At the transition-state theory on optB88-vdW//r2SCAN+rVV10 level, bis(cyclopentadienyl)ruthenium adsorbed on a full inhibitor layer of 3-hexyne (bound by hexyne → C6H9* + ½ H2; 3.2 per nm²), less one molecule per cell, on clean (0001) surface of ruthenium (supercell area of 1.57 nm²) (remark: not checked against measurements; with estimated vibrations) shows a k_B T² d ln k_des/dT for molecular desorption at 250 °C of 0.55 eV, a common logarithm of k_des in s⁻¹ for the molecularly adsorbed species leaving intact at 150 °C of 9.8, a common logarithm of k_des in s⁻¹ for the molecularly adsorbed species leaving intact at 250 °C of 11.0 and a common logarithm of k_des in s⁻¹ for the molecularly adsorbed species leaving intact at 350 °C of 11.9.
At the transition-state theory on HSE06-D3(BJ)//r2SCAN+rVV10 level, PH3 adsorbed on methylated a-SiO₂ slab modeling SiOCH, bearing 2.8 Si-CH₃ groups and 1.4 OH groups per nm² (supercell area of 1.45 nm²) (remark: not checked against measurements; one patch of a glass that a learned potential made; the slab may have a lower form) shows a k_B T² d ln k_des/dT for molecular desorption at 250 °C of 0.39 eV, a common logarithm of k_des in s⁻¹ for the molecularly adsorbed species leaving intact at 150 °C of 9.8, a common logarithm of k_des in s⁻¹ for the molecularly adsorbed species leaving intact at 250 °C of 10.7, a common logarithm of k_des in s⁻¹ for the molecularly adsorbed species leaving intact at 350 °C of 11.3 and a common logarithm of k_des in s⁻¹ for the molecularly adsorbed species leaving intact at 450 °C of 11.7.